Calculated properties

rhombohedral LaAlO3 [No. 167], Fe at the Al position, net spin 5 μB at charge 0 and 4 μB at charge -1 by DD-r²SCAN (remark: such barriers missed their lab check, and real ones can be far lower) => Marcus-theory energy barrier to electron capture, initial charge 0 0.19 eV
diamond cubic Si, Cl–As complex (Cl_i–As_Si), net spin 1 μB at charge +1 and 0 μB at charge 0, in a metastable form at charge +1 by HISS (remark: it has rearranged away from the named sites; one charge is never the lowest (negative U); such barriers missed their lab check, and real ones can be far lower) => Marcus-theory energy barrier to electron capture, initial charge +1 0.38 eV, hole capture barrier E_b (classical, CCD, initial charge state q = 0) 0.00 eV, nonradiative hole capture barrier in the Marcus approximation, charge state 0 before capture 0.00 eV